Simulation summary

At the HSE06 level, NaCuAl2O4 [R-3m] (1 + 1 superlattice) shows a median energy of the optical transitions of 13.48 eV.

At the PBEsol level, CdBiO2I [I4mm] shows a median energy of the optical transitions of 4.916 eV.

According to rMGGAC, NaAgGa2O4 [R-3m] (1/1 SL) has a median energy of the optical transitions of 6.510 eV.

At the r2SCAN level, CaHfIrAl [F-43m] shows a median energy of the optical transitions of 2.869 eV.

At the PBEsol level, Ba2HfS4 [I4/mmm] shows a median energy of the optical transitions of 4.632 eV.

According to r2SCAN, Cs2TiTeO6 [Fm-3m] (remark: doubtful: two programs disagree under PBEsol) has a median energy of the optical transitions of 5.324 eV.

According to HSE06+BSE, RbInF2Cl2 [P4/mmm] (using the CsInF2Cl2 cell parameters) has a median energy of the optical transitions of 8.615 eV.

According to MN15-L, SrMg2Sb2 [I4/mmm] (using the SrMg2Bi2 cell parameters) has a median energy of the optical transitions of 3.144 eV.

At the TASK level, Rb2NaScCl6 [Fm-3m] shows a median energy of the optical transitions of 13.02 eV.

At the HSE06 level, YBiCu2O4 [P-3m1] (1/1 SL) shows a median energy of the optical transitions of 7.184 eV.

According to HSE06+BSE, LiCa2NS [P4/mmm] has a median energy of the optical transitions of 5.068 eV.

According to HSE06+BSE, lithium metaniobate (LiNbO3) [P4mm] has a median energy of the optical transitions of 7.342 eV.